First-principles data

crystal, symmetry, theory, remark, result
CuCa₂BaF₈, P-1, hybrid DFT (HSE06), -, sizes of the largest moments within atomic spheres (Cu) 0.81 μB
C₁₂H₁₆F₄O₄, P-1, r²SCAN+rVV10, -, formation energy -0.58 eV/atom
Sn₂PdSc, I4/mmm, DFT (r2SCAN), -, absorption of a small sphere in water (400 to 700 nm) 14 μm²/μm³; absorption of a small sphere in water (700 to 1350 nm) 3.4 μm²/μm³
Ni₂Sr₃Ge₄, C2/m, DFT (r2SCAN), "metallic, and in good metals electrons carry most of the heat", bulk over shear modulus 1.65; longitudinal sound speed 4.62 km/s; transverse sound speed 2.67 km/s; mean sound speed 2.97 km/s; Debye temperature 310 K; minimum lattice thermal conductivity 0.68 W/(m K)
V₁₂Sr₁₆O₃₉, P1, r²SCAN+U, -, elastic constant (C44) 81.7 GPa; elastic constant (C55) 82.1 GPa; elastic constant (C66) 97.4 GPa; elastic constant (C14) -0.1 GPa; elastic constant (C15) 0.0 GPa; elastic constant (C16) 0.0 GPa
Pt₂Ni₃, P2₁/m, DFT (r2SCAN), -, magnetic moment 0.60 μB/atom
Bi₂In₂PtSe₂, C2/m, r²SCAN+rVV10, -, interband ε2 (0.5 eV) 22; interband ε2 (0.75 eV) 17; interband ε2 (1 eV) 14; interband ε2 (1.25 eV) 12; interband ε2 (1.5 eV) 11; interband ε2 (2 eV) 17
Cu₄PdCa₂Ge₃, P-4m2, DFT (r2SCAN), -, unscreened plasma energy of free electrons 4.86 eV; least unscreened plasma energy over polarisations 2.70 eV; lowest plasmon 13.84 eV; plasmonic quality −ε1/ε2 at 633 nm 0.74; sunlight absorbed by an opaque piece 35 %; daylight through a 10 nm film 39 %
Pd₂Ni₇Fe, P2/m, DFT (r2SCAN), -, states at the Fermi level 0.96 per eV per atom
ZnCrRhO4, Imma, r²SCAN+U, -, shear modulus 67.2 GPa; Young's modulus 181 GPa; Poisson ratio 0.35; density 6.33 g/cm³; hydrostatic bulk modulus 200 GPa; universal anisotropy index 0.12
Ba₂K₄GeP₄, Cc, r²SCAN+rVV10, -, electron density of states mass 0.30 m_e; effective density of conduction states at 300 K 4.2e+18 per cm³; distance to the next conduction band 0.85 eV; hole mass 2.8 m_e; hole density of states mass 2.5 m_e; effective density of valence states at 300 K 1e+20 per cm³
InHg₂KS₄, I222, hybrid DFT (HSE06), -, calculated least direct gap 2.89 eV; calculated band gap with spin-orbit coupling 2.59 eV; calculated least direct gap with spin-orbit coupling 2.89 eV